Calculated properties

Formula  Symmetry  Theory  Calculated E_g [eV]
SrRuPF  P4/nmm  HSE06 hybrid DFT  0.00
SSi2Te3  P1  B3PW91  1.94